r2SCAN meta-GGA gives Na incorporated on the Ga sublattice (NaGa) in ordered Ga0.25Al0.75P [P-43m, no. 215] (an ordered alloy) a d_min(Na–P), q = 0 of 2.63 Å, a Na displacement from the ideal lattice site, charge state 0 of 0.11 Å, a d_min(Na–P), q = -1 of 2.63 Å, a Na displacement from the ideal lattice site, charge state -1 of 0.23 Å, a d_min(Na–P), q = -2 of 2.59 Å and a Na displacement from the ideal lattice site, charge state -2 of 0.01 Å.